Calculated properties

Formula & Space group & Functional & Static refractive index n(0) & High-frequency relative permittivity & 589 nm refractive index & Static electronic birefringence & Birefringence (λ = 589 nm) & Abbe's number \\
\hline
trigonal Rb$_3$TlMn$_2$Br$_8$ & P$\bar{3}$m1 & r²SCAN+U+rVV10 shifted to the HSE06 gap & 1.76 & 3.09 & 1.80 & 0.059 & 0.064 & 23 \\
rhombohedral K$_3$(CO$_3$)F & R$\bar{3}$c & r²SCAN shifted to the HSE06 gap & 1.50 & 2.25 & 1.51 & 0.082 & 0.087 & 73 \\